* rhombohedral ordered Ga0.875Al0.125P0.25Sb0.75 (space group #160): PBEsol Hill-averaged shear modulus G_H 32.35 GPa, E_VRH 81.55 GPa, single-crystal elastic constant C11 103.0 GPa, single-crystal elastic constant C12 36.57 GPa, single-crystal elastic constant C13 28.90 GPa
* tetragonal Pd4NiPt4 (space group #139): PET-OMat-S (machine-learned potential) Hill-averaged shear modulus G_H 52.88 GPa, E_VRH 145.7 GPa, single-crystal elastic constant C11 299.3 GPa, single-crystal elastic constant C12 128.2 GPa, single-crystal elastic constant C13 174.9 GPa, single-crystal elastic constant C33 232.5 GPa
* Pt6Zn8Al (space group R-3): PET-OMAD-S (machine-learned potential) Hill-averaged shear modulus G_H 38.63 GPa, E_VRH 106.2 GPa, single-crystal elastic constant C11 197.7 GPa, single-crystal elastic constant C12 112.7 GPa, single-crystal elastic constant C13 101.7 GPa, single-crystal elastic constant C33 251.0 GPa
* monoclinic ordered Sc0.4In0.4Ga0.2N (space group #12): PBEsol Hill-averaged shear modulus G_H 117.2 GPa, E_VRH 293.3 GPa, isotropic Poisson ratio (VRH) 0.252, longitudinal acoustic velocity (polycrystalline average) 7.266 km/s, shear sound speed (polycrystalline) 4.186 km/s
* trigonal Y3PSe2 (space group #164): PET-OMat-S (machine-learned potential) Hill-averaged shear modulus G_H 40.54 GPa, E_VRH 103.1 GPa, single-crystal elastic constant C11 129.3 GPa, single-crystal elastic constant C12 39.86 GPa, single-crystal elastic constant C13 58.89 GPa, single-crystal elastic constant C33 104.6 GPa
* Y6Au5Sn (space group Cmmm): PET-OMat-S (machine-learned potential) Hill-averaged shear modulus G_H 26.98 GPa, E_VRH 72.50 GPa, isotropic Poisson ratio (VRH) 0.343, longitudinal acoustic velocity (polycrystalline average) 3.462 km/s, shear sound speed (polycrystalline) 1.691 km/s, Debye temperature from elastic constants 196.0 K
* trigonal Rb3K3Cd6AsP5 (space group #157): PET-OMat-S (machine-learned potential) Hill-averaged shear modulus G_H 17.97 GPa, E_VRH 44.09 GPa, ω_max(Γ) of the simulation cell 301.7 cm^-1, ΔH_mix relative to RbKCd2P2 (P-3m1) and RbKCd2As2 (P-3m1) 1.303 meV per atom, isotropic Poisson ratio (VRH) 0.227, longitudinal acoustic velocity (polycrystalline average) 3.627 km/s
* AlO (space group Immm): MACE-MPA-0 (machine-learned potential) Hill-averaged shear modulus G_H 56.91 GPa, E_VRH 141.5 GPa, isotropic Poisson ratio (VRH) 0.243, longitudinal acoustic velocity (polycrystalline average) 7.678 km/s, shear sound speed (polycrystalline) 4.473 km/s, Debye temperature from elastic constants 635.8 K
* monoclinic MgMnBi2S4Cl2 (space group #12): PET-OMat-S (machine-learned potential) (remark: not the ground state) Hill-averaged shear modulus G_H 18.18 GPa, E_VRH 46.29 GPa, isotropic Poisson ratio (VRH) 0.273, longitudinal acoustic velocity (polycrystalline average) 3.428 km/s, shear sound speed (polycrystalline) 1.916 km/s, Debye temperature from elastic constants 222.2 K
* hexagonal Ca2Mg6Y (space group #191): PBEsol Hill-averaged shear modulus G_H 17.39 GPa, E_VRH 44.05 GPa, single-crystal elastic constant C11 70.61 GPa, single-crystal elastic constant C12 21.82 GPa, single-crystal elastic constant C13 14.56 GPa, single-crystal elastic constant C33 47.13 GPa
* monoclinic Hf3Cd2HgGa6 (space group #12): MACE-MPA-0 (machine-learned potential) Hill-averaged shear modulus G_H 42.73 GPa, E_VRH 111.8 GPa, ω_max(Γ) of the simulation cell 180.2 cm^-1, ΔH_mix relative to HfHgGa2 (P4/mmm) and HfCdGa2 (P4/mmm) 0.521 meV per atom, isotropic Poisson ratio (VRH) 0.308, longitudinal acoustic velocity (polycrystalline average) 3.847 km/s
* orthorhombic ordered Cd0.6Hg0.4Se0.4S0.6 (space group #44): PET-MAD-S 1.6 (machine-learned potential) Hill-averaged shear modulus G_H 14.05 GPa, E_VRH 38.74 GPa, ω_max(Γ) of the simulation cell 274.6 cm^-1, ΔH_mix relative to Cd3Hg2Se5 (Imm2) and Cd3Hg2S5 (Imm2) 8.013 meV per atom, isotropic Poisson ratio (VRH) 0.379, longitudinal acoustic velocity (polycrystalline average) 3.435 km/s
* monoclinic ordered HgSe0.5S0.5 (space group #11): rev-vdW-DF2 Hill-averaged shear modulus G_H 9.71 GPa, E_VRH 25.27 GPa, ω_max(Γ) of the simulation cell 301.7 cm^-1, isotropic Poisson ratio (VRH) 0.302
* tetragonal Fr2NbSeBr5 (space group #107): PBEsol Hill-averaged shear modulus G_H 5.65 GPa, E_VRH 14.52 GPa, single-crystal elastic constant C11 21.45 GPa, single-crystal elastic constant C12 5.18 GPa, single-crystal elastic constant C13 8.07 GPa
* orthorhombic HfNb2Zr3GeSi2 (space group #38): PET-MAD-S 1.6 (machine-learned potential) Hill-averaged shear modulus G_H 64.49 GPa, E_VRH 166.0 GPa, ω_max(Γ) of the simulation cell 376.1 cm^-1, isotropic Poisson ratio (VRH) 0.287, longitudinal acoustic velocity (polycrystalline average) 5.340 km/s, shear sound speed (polycrystalline) 2.919 km/s
* Nb2VAu2 (space group I4/mmm): PET-OMAD-S (machine-learned potential) Hill-averaged shear modulus G_H 48.03 GPa, E_VRH 132.7 GPa, single-crystal elastic constant C11 247.8 GPa, single-crystal elastic constant C12 161.1 GPa, single-crystal elastic constant C13 150.0 GPa, single-crystal elastic constant C33 255.1 GPa